crystal & functional & remark & bond dissociation energy (BDE) at 0 K [eV] \\
\hline
gas-phase dissociation SiEtCl2 → SiEtCl + Cl & r2SCAN-D4//ωB97X-D3(BJ) & not checked against measurements & 3.71 \\